DFT results

Q: What does hybrid DFT (HSE06) give for a neutral C-on-N antisite in VTi3C3N in R3m (32-atom cell, from the pure elements) (remark: doubtful: it includes the strain energy of another functional's geometry)?
A: The formation energy is 1.56 eV.

Task: estimate the PET-OMat-S (machine-learned potential) result for V_Co× in Co2AuSe4 in I41/amd, #141 (28-atom cell, chemical potentials of the pure elements).
Answer: formation energy 2.04 eV

Task: estimate the hybrid DFT (HSE06) result for Y_Pt× (5-fold site) in Y2Pt3CuGe4 in P-4m2, #115 (30-atom cell, chemical potentials of the pure elements) (remark: doubtful: it includes the strain energy of another functional's geometry).
Answer: formation energy 3.16 eV

Q: What does DFT (r2SCAN) give for V_Cl× in CsClF2 in R-3m, #166 (32-atom cell, chemical potentials of the pure elements)?
A: The formation energy is 2.22 eV.

Task: estimate the hybrid DFT (HSE06) result for V_Pt× in D019 Co3Pt in P63/mmc, #194 (Pt-rich case, periodic cell with 24 atoms) (remark: doubtful: it includes the strain energy of another functional's geometry).
Answer: formation energy 0.79 eV

Task: estimate the DFT-LDA result for V_In× (site 2 of 4) in In4Ga3As2Sb5 in P1, #1 (28-atom cell, chemical potentials of the pure elements) (remark: doubtful: it includes the strain energy of another functional's geometry).
Answer: formation energy 0.88 eV

Task: estimate the DFT (r2SCAN) result for V_Sn× in Mg2TiSn in P4/mmm, #123 (32-atom cell, chemical potentials of the pure elements).
Answer: formation energy 2.71 eV

Q: What does SevenNet-0+D3(BJ) (machine-learned potential) give for Pb_i× in Ba3Ti2PbO9 in Amm2, #38 (30-atom cell, chemical potentials of the pure elements) (remark: doubtful: the cell, or its vacuum, may be too small for this result)?
A: The formation energy is 7.22 eV.